{"formula": "Ti4Fe", "sg": "#87", "xc": "DFT (PBEsol)", "bulk elastic modulus [GPa]": 139}
{"formula": "HfZr2GeC4", "sg": "#156", "xc": "PET-OMAD-S (machine-learned potential)", "bulk elastic modulus [GPa]": 148}
{"formula": "LiBaAlSb2", "sg": "#119", "xc": "DFT (PBEsol)", "bulk elastic modulus [GPa]": 41}
{"formula": "Ir2CuAl6", "sg": "P-3m1", "xc": "DFT (PBEsol)", "bulk elastic modulus [GPa]": 126}
{"formula": "Nb3Ge5As", "sg": "#5", "xc": "PET-MAD-S 1.6 (machine-learned potential)", "bulk elastic modulus [GPa]": 136}
{"formula": "K5H4Cl", "sg": "Immm", "xc": "SOGGA", "bulk elastic modulus [GPa]": 15}
{"formula": "GeBiSe3", "sg": "P-31m", "xc": "MACE-MPA-0+D3(BJ) (machine-learned potential)", "bulk elastic modulus [GPa]": 30}
{"formula": "FeCo3B2", "sg": "#42", "xc": "MACE-MPA-0 (machine-learned potential)", "bulk elastic modulus [GPa]": 235}
{"formula": "RhCu2Al2", "sg": "#156", "xc": "PET-MAD-S 1.6 (machine-learned potential)", "bulk elastic modulus [GPa]": 133}
{"formula": "CaPt3B", "sg": "#99", "xc": "DFT (PBEsol)", "bulk elastic modulus [GPa]": 178}
{"formula": "Zn7SeS5Te", "sg": "#8", "xc": "Stillinger-Weber (force field)", "bulk elastic modulus [GPa]": 85}
{"formula": "SrInAs", "sg": "#156", "xc": "DFT (PBEsol)", "bulk elastic modulus [GPa]": 39}
{"formula": "Na3Ba3AsSb2", "sg": "#189", "xc": "DFT (PBEsol)", "bulk elastic modulus [GPa]": 30}
{"formula": "Hf2AlN", "sg": "#166", "xc": "SevenNet-0 (machine-learned potential)", "bulk elastic modulus [GPa]": 154}
{"formula": "Hf2Te2SeS7", "sg": "#1", "xc": "SevenNet-l3i5+D3(BJ) (machine-learned potential)", "bulk elastic modulus [GPa]": 35}
{"formula": "Hg4BeS4Se", "sg": "R3m", "xc": "MACE-MPA-0 (machine-learned potential)", "bulk elastic modulus [GPa]": 54}
{"formula": "Tl2In2BrCl5", "sg": "P1", "xc": "PET-OMAD-S (machine-learned potential)", "bulk elastic modulus [GPa]": 18}
{"formula": "TaNS", "sg": "#12", "xc": "DFT (PBEsol)", "remark": "doubtful: it relaxed to a cell whose proportions differ from the given one's by over 8%", "bulk elastic modulus [GPa]": 36}
{"formula": "CsMg2Cd2P3", "sg": "#166", "xc": "DFT (PBEsol)", "bulk elastic modulus [GPa]": 44}
{"formula": "Ca2Pd", "sg": "#139", "xc": "DFT (PBEsol)", "bulk elastic modulus [GPa]": 32}
{"formula": "TaVAu10", "sg": "Imm2", "xc": "DFT (PBEsol)", "remark": "not the ground state", "bulk elastic modulus [GPa]": 178}
{"formula": "calcite lutetium orthoborate", "xc": "r2SCAN meta-GGA", "bulk elastic modulus [GPa]": 160}
{"formula": "CdAu2Al", "sg": "#123", "xc": "HSE06 hybrid DFT", "bulk elastic modulus [GPa]": 112}
{"formula": "MgScHf", "sg": "#129", "xc": "DFT (PBEsol)", "bulk elastic modulus [GPa]": 62}